According to r2SCAN ΔSCF on HSE06 geometries, a Si atom (bonded to 2 O at 1.65 to 1.66 Å, 1 C at 1.89 Å and 1 Si at 2.33 Å; 1.6 Å from the defect's centre; 0.7 Å into the amorphous SiO2 from the interface) at an O vacancy (charge 0; 2.0 Å into the amorphous SiO2 from the interface) in a stack of SiO2 on 4H-SiC(11-20) (remark: atoms' shifts narrowly missed their lab check; one small model of the interface; the frozen core made Si's shifts 12% too large in test molecules; includes this model's interface dipole) has a core-level Si 2p binding-energy shift (relative to the mean line inside the 4H-SiC without the defect) of 0.83 eV. According to hybrid DFT (HSE06), an N vacancy with added H near the interface of Si3N4 on Si(001) (2.1 Å into the amorphous Si3N4 from interface 1) (remark: one site in one model; shallow levels aren't counted; includes a wider rearrangement of the stack; the defect moves or rebonds away from this site) has a stable charge across the gap of Si of 0.00 e. According to DFT (r2SCAN), a Zn atom (bonded to 4 O; 3.77 Å from the defect) at an O vacancy (charge +2; the missing O was bonded to 1 In and 3 Zn; nearest metals Zn at 2.1 Å, Zn at 2.1 Å, In at 2.5 Å, Zn at 2.8 Å and In at 3.3 Å) in In-Zn-O in the amorphous phase (In:Zn at. ratio 1:3) (remark: such values missed their lab check; a learned potential made the glass) has a quadrupole coupling C_Q of ⁶⁷Zn of -25.6 MHz and a field-gradient asymmetry η of 0.89. At the ωB97X-D3(BJ) level, the ligand-exchange reaction SiH2(CH2CH3)(N(CH3)2) + Zn(C2H5)2 → SiH(CH2CH3)2(N(CH3)2) + ZnH(C2H5) in the gas phase shows an activation entropy at 298 K and 1 bar (from separated reactants, singlet path) of -212.3 J/(mol K) and a zero-point contribution to the activation enthalpy (from separated reactants, singlet path) of 4.8 kJ/mol. At the binary-encounter-Bethe (BEB) theory on Hartree-Fock orbitals with an ωB97M-V threshold level, gaseous ZrCl3(OtBu) (name: (tert-butoxo)trichlorozirconium) (remark: not checked against measurements) shows an electron-impact ionization rate coefficient (Maxwellian electrons, kT = 2 eV) of 2.9e-16 m³/s. At the r2SCAN ΔSCF on r2SCAN+rVV10 geometries level, a C atom (bonded to H and 2 C; one of 3 alike) of intact adsorbed pyridine on AlN(0001) with 0.75 F per top-layer Al atom (areal coverage of 1.00 per square nanometer) (remark: not checked against measurements; the slab has an unscreened polarization field; a bond of the surface opens) shows a core-level C 1s binding-energy shift (relative to C bonded to H and 2 C in gaseous pyridine, a mean over 3 such atoms) of -0.04 eV, an initial-state part of the C 1s shift (relative to C bonded to H and 2 C in gaseous pyridine, a mean over 3 such atoms) of 1.09 eV and a final-state (screening) part of the C 1s shift (relative to C bonded to H and 2 C in gaseous pyridine, a mean over 3 such atoms) of -1.13 eV. At the RPBE//rev-vdW-DF2 level, HCl on Al/Ni-terminated NiAl(110) with 12.8 preadsorbed H atoms/nm² (in-plane cell area 0.94 nm²) (remark: the same calculation in rev-vdW-DF2 missed its lab check on clean surfaces) shows an adsorption energy (negative if bound) of 0.03 eV and a change in adsorption energy from the clean surface (positive if weaker) of 0.03 eV. According to DFT (r2SCAN), an In atom (bonded to 6 O; 3.80 Å from the defect) at an O vacancy holding one H (charge -1; as H on metal; the missing O was bonded to 3 In and 1 Zn; nearest metals Zn at 1.7 Å, In at 1.9 Å, In at 2.7 Å, Zn at 3.1 Å and In at 3.2 Å) in amorphous InGaZnO_x (In/Ga/Zn molar ratio 5/1/6) (remark: such values missed their lab check, which had only other elements; a learned potential made the glass; metals trap two of the electrons, and in HSE06 such forms are almost never as stable as charge +1) has a quadrupole coupling C_Q of ¹¹⁵In of 209 MHz and a field-gradient asymmetry η of 0.50. At the r2SCAN+rVV10 level, the band of the bend of CH bonded to two C and Ru (the 5th highest in wavenumber of 5 such; one mode per cell) at the reacting site after the step Si-H* + Ru(EtCp)(dmpd) → Si-Ru(EtCp)* + Hdmpd (dmpd = 2,4-dimethylpentadienyl) on dimerized Si(100) slab (2×1 reconstruction, one terminal H per dimer atom) (in-plane cell area of 1.2 nm²) (remark: the product may have lower forms) shows a harmonic wavenumber of 801 cm-1 and a harmonic wavenumber with D in place of H of 620 cm-1. At the RPBE//r2SCAN+rVV10 level, the reaction O-H* + O-B(OH)2* → (O)2B(OH)* + H2O (condensation; following O-H* + BCl3 → O-BCl2* + HCl and then O-BCl2* + H2O → O-BCl(OH)* + HCl and then O-BCl(OH)* + H2O → O-B(OH)2* + HCl; the grafted B is bonded to one O of the surface) on hydroxylated Al2O3(0001) of the α phase, with 15.3 bridging OH groups per nm² (in-plane supercell area of 1.37 nm²) (remark: not checked against measurements; includes a rearrangement after desorption) shows a desorption energy of the gaseous product of -0.79 eV. At the LDA on r2SCAN+rVV10 geometries level, a substrate-free Hf0.5Zr0.5O2 film with a thickness of 6 cation layers, cut parallel to the (111) plane of the polar Pca21 crystal (polar axis c, Hf and Zr in alternate planes, with 1 × (OH⁻ added on the positive face and H⁺ added on the negative face), doped with 2 La for Hf and 1 O vacancy per 45 Å² cell, dopants in the outermost cation layer at the polarization's positive face) (remark: not checked against measurements) shows a solution energy (taking up hexagonal La2O3 and giving off monoclinic HfO2) of -1.204 eV per La. At the HISS level, N-on-O substitution near the SiO2/polar Al0.25Ga0.75N interfaces (2.1 Å into amorphous SiO2 from interface 2 (N face, (000-1), of Al0.25Ga0.75N against SiO2), site bonded to 1 Ga + 1 Si) (remark: one site in one model; the same calculation in HSE06 missed its lab check) shows a transition level above valence band of Al0.25Ga0.75N (+2/+1) of 1.19 eV, a transition level above valence band of Al0.25Ga0.75N (+1/0) of 1.83 eV and a transition level above valence band of Al0.25Ga0.75N (0/-1) of 2.53 eV. According to DD-PBE0 on HSE06 geometries, Y replacing Hf adjacent to Sc replacing Hf (YHf–ScHf) in baddeleyite-type HfO2 (charge -1, spin 1/2, about C1 symmetry, nucleus: O with 3 Hf at 2.04 to 2.18 Å, 2.7 Å from the atom with the most spin) (remark: this charge is never the stable one; the sign means little, as η is near 1) has a quadrupole coupling eQVzz/h of ¹⁷O of -1.53 MHz. At the DFT (r2SCAN) level, an In atom (bonded to 6 O; 2.68 Å from the defect) at an O vacancy holding two H (charge +2; as one H on metal and a hydroxyl; the missing O was bonded to 2 In and 2 Zn; nearest metals Zn at 1.8 Å, In at 2.4 Å, In at 2.4 Å, Zn at 2.8 Å and Zn at 3.6 Å) in In-Zn-O in the amorphous phase (In:Zn at. ratio 1:5) (remark: not checked against measurements; a learned potential made the glass; without the cell's charged background, about 0.2 eV higher per unit of positive charge; with the core hole its sign may differ) shows an initial-state In 1s binding-energy shift (relative to its element's mean in the defect-free film) of 0.27 eV and an initial-state In 1s binding-energy shift (relative to the same atom without the defect) of 0.51 eV. According to PBEsol ΔSCF on r2SCAN+rVV10 geometries, a surface Ir atom (bonded to 9 Ir, and to C of the adsorbate; 0.1 Å above the adsorbate-free surface's top heavy atom; one of 2 alike) beside intact adsorbed CoCp2 on clean Ir(111) (areal coverage of 0.98 per square nanometer) (remark: its lab check passed, but had no case like this; partly dissociated, with a bond stretched by over 18%; may be in another magnetic state) has a core-level Ir 4f7/2 binding energy (from the Fermi level, calibrated to one measured line) of 60.45 eV and a core-level Ir 4f7/2 binding-energy shift (relative to the substrate's own line) of -0.36 eV. According to hybrid DFT (HSE06), interstitial palladium within the layer of free-standing single-layer 2H-MoSe2 (remark: the same atoms are lower as another defect; a hybrid suits the metal reservoir poorly; not checked against measurements) has a formation energy when neutral (from fcc Pd) of 4.82 eV. According to transition-state theory on RPBE//r2SCAN+rVV10, the reaction O-H* + O-GeF3* → (O)2GeF2* + HF (later ligand exchange; following O-H* + GeF4 → O-GeF3* + HF; the grafted Ge is bonded to one O and one OH of the surface) on amorphous SiO2 with 4.1 OH per nm² (1.45 nm² cell) (remark: r2SCAN+rVV10 missed its lab check on barriers; one patch of a glass that a learned potential made) has a log10 of the rate constant of crossing the barrier in s⁻¹ (100 °C) of 0.9, a log10 of the rate constant of crossing the barrier in s⁻¹ (200 °C) of 3.3, a log10 of the rate constant of crossing the barrier in s⁻¹ (300 °C) of 4.9 and a log10 of the rate constant of crossing the barrier in s⁻¹ (400 °C) of 6.0. According to rev-vdW-DF2, BN (P63/mmc) (layered hexagonal form, shear on (0001) in [1-100], remaining stress components zero) (remark: the same calculation in r2SCAN+rVV10 missed its lab check) has an ideal shear strength (first peak of the true stress) of 0.32 GPa. According to r2SCAN+rVV10 with HSE06 band edges, Pt at an interstitial site (Pt_i) in As2Se3 (C2/m) (at the chemical-potential limit giving the lowest formation energy, Δμ(Pt) = -1.27 eV (elemental reference)) (remark: a lower state may be missing; not checked against measurements) has a formation energy with Fermi level at valence band top (charge +4) of 1.05 eV, a formation energy with Fermi level at valence band top (charge +3) of 1.12 eV, a formation energy with Fermi level at valence band top (charge +2) of 1.06 eV, a formation energy with Fermi level at valence band top (charge +1) of 1.76 eV, a formation energy with Fermi level at valence band top (charge 0) of 1.85 eV and a formation energy with Fermi level at valence band top (charge -1) of 2.71 eV. At the r2SCAN molecular dynamics level, the recoil ejection of Cu from the surface of initially clean Cu(111) with 4.6 H atoms added per nm² (out-of-plane outward kick to Cu, surface bonds 9 Cu-Cu and 2 Cu-H, 0.91 Å below the highest atom, 0.66 nm² cell, T 0 K) (remark: not checked against measurements) shows an outward kinetic energy left to the Cu once it has escaped (estimated after a recoil of 5.359 eV) of 0.02 eV, an outward kinetic energy left to the CuH once it has escaped (estimated after a recoil of 5.825 eV) of 0.59 eV and an outward kinetic energy left to the CuH once it has escaped (estimated after a recoil of 7.261 eV) of 1.84 eV. At the harmonic transition-state theory on RPBE//rev-vdW-DF2 level, the reaction CoCp(CO)2* → CoCp(CO)* + CO* on Co/Si-terminated CoSi(100) precovered with 14.1 Si per nm² (in-plane cell area 1.56 nm²) (remark: the surface itself rearranges; only an estimate, as no saddle converged; may be too fast, as any rise to the separated fragments isn't counted; the reactant is unbound in this method, so this means little) shows a log10 of the forward rate constant in s⁻¹ (200 °C) of 10.6, a log10 of the forward rate constant in s⁻¹ (300 °C) of 10.9 and a log10 of the forward rate constant in s⁻¹ (400 °C) of 11.1. At the LAK on r2SCAN geometries level, an O atom (bonded to 3 Ga; 3.74 Å from the defect) at interstitial H (charge -1; as a hydroxyl; nearest metals Ga at 2.3 Å, Ga at 2.4 Å, Ga at 2.4 Å, Zn at 2.7 Å and Ga at 3.1 Å) in Ga-Zn-O in the amorphous phase (Ga:Zn at. ratio 5:1) (remark: such values missed their lab check; a learned potential made the glass; metals trap two of the electrons; includes a lasting rearrangement of the glass) shows a quadrupole coupling C_Q of ¹⁷O of 5.89 MHz. At the DFT (r2SCAN) level, vacancy-mediated migration of Rh in AuAl2 (Fm-3m) (replacing aluminum, with an aluminum-site vacancy as its partner) shows a Bader charge of Rh (at the transition state) of -1.06 e, a magnetic moment of Rh (at the transition state) of 0 μB, a relaxation volume (at the transition state) of 1.6 Å³, a shortest Rh-Al distance (at the transition state) of 2.50 Å and a shortest Rh-Au distance (at the transition state) of 2.65 Å. At the DFT (r2SCAN) level, cleavage through a sheet of Re on Co sites in the (111) plane of CoSi2 (Fm-3m) (fluorite-type structure, 2.05 Re per nm² or 1 per 4 primitive cells of the plane, neutral cell, cut between atomic planes 1.53 Å apart, with Si outermost on both sides) (remark: not checked against measurements) shows a change in the rigid work of separation per Re atom (from the pure crystal's) of -0.50 eV, a peak traction (in rigid separation) of 29.4 GPa and a relative change in the peak traction (from the pure crystal's) of -4.4 %.